Computed values

At the r2SCAN level, CoNi3 (Pmma) shows an enthalpy of formation of 0.0 eV per atom.
According to r2SCAN, Cd3GeO5(110) (P2_1) has a γ_surf of 0.9 J m-2.
At the r²SCAN+rVV10 level, titanium(10-11) (P6_3/mmc)/zinc silicon arsenide (100) (I-42d) shows a shortest interfacial contact distance of 2.44 angstrom and a dipole-induced potential shift at the interface of -0.437 eV.
According to r²SCAN with HSE06 band edges, AuMo/a-Al2O3 (remark: a learned potential made the glass; doubtful) has a hole barrier height of 3.91 eV.
According to r²SCAN+rVV10, indium fluoride (11-20) (R-3c)/silver aluminum telluride (101) (I-42d), fit 2 has a work of separation of 1.27 J m-2, a shortest interfacial contact distance of 1.72 angstrom and a dipole-induced potential shift at the interface of 1.58 eV.
According to r2SCAN, FeB (I4_1/amd) has a lattice mismatch strain on MgO(001) (best symmetry-preserving match) of 1.8 %, a minimum coincidence cell area A_min on MgO(001) for misfit up to 2% of 9 Å², an epitaxial strain on MgO(001) (best simple symmetry-preserving lattice match) of 1.8 % and an epitaxial strain on MgO(001) (best simple match) of 1.8 %.
According to r²SCAN+rVV10 with HSE06 band edges, Fm-3m RbCl(100) on Pcca BiGaO3(100) has a valence band discontinuity ΔE_v (positive if higher in RbCl) of -0.766 eV and a conduction band discontinuity ΔE_c (positive if higher in RbCl) of 2.59 eV.
At the r2SCAN level, Ti2Ta2AlC3 (P6_3/mmc) shows a theoretical density of 8.66 g/cm3, a formation energy with respect to competing phases of 33 meV per atom, an atomisation energy per atom of 7.26 eV per atom and an electronic density of states at the Fermi level N(E_F) of 0.53 per eV per atom.